DFT results

sodium zinc tin oxide Na2ZnSnO4 (C2/m, monoclinic); GGA-PBEsol; formation energy from the elements: -1.7 eV per atom